First-principles data

[GGA-PBEsol] orthorhombic Ta₂TiMo₉ intermetallic [Immm]: average DOS within approximately ±0.4 eV of the Fermi level = 0.544 states/eV per atom, Hill shear modulus = 111.5 GPa, Young's modulus E in the Hill approximation = 292.0 GPa, polycrystalline Poisson's ratio ν (Hill average) = 0.309, longitudinal wave speed c_L in a polycrystal = 5.985 km s⁻¹, transverse sound velocity v_t of the polycrystalline aggregate = 3.145 km s⁻¹
[vdW-DF-cx] LaOsAl4 [Pmma], +2.4% biaxial strain in the (010) plane: average DOS within approximately ±0.4 eV of the Fermi level = 0.415 states/eV per atom
[DFT-LDA] monoclinic C₁₈H₈N₄Te₂ [C2/m], (001) in-plane biaxial strain of +2%: average DOS within approximately ±0.4 eV of the Fermi level = 0.162 states/eV per atom
[r²SCAN+rVV10] trigonal Mo₂Pt₂Se₇Te [P3m1]: average DOS within approximately ±0.4 eV of the Fermi level = 0.482 states/eV per atom
[r2SCAN meta-GGA] cubic CaFeRaS₆Sr [F4̄3m], AFM stacking of FM (001) layers: average DOS within approximately ±0.4 eV of the Fermi level = 0.607 states/eV per atom, maximum local spin moment = 2.523 μ_B
[r²SCAN+rVV10] tetragonal CuNiO₃SeSr₂ [P4/nmm]: average DOS within approximately ±0.4 eV of the Fermi level = 0.347 states/eV per atom, degree of spin polarisation around E_F = 26.05 %, maximum local spin moment = 1.064 μ_B
[DFT-LDA] orthorhombic Al₈AsN₂P₄Sb [Amm2]: average DOS within approximately ±0.4 eV of the Fermi level = 0.058 states/eV per atom
[MS-PBEl] La8Pd2Se2S3O [C2/m]: average DOS within approximately ±0.4 eV of the Fermi level = 0.605 states/eV per atom